AFQMC predicts that MgCN2 (P63/mmc) has an E_coh per atom of 5.400 eV per atom.
PBEsol gives Sc2PbSnO6 (R3) a theoretical Eg^dir of 2.308 eV.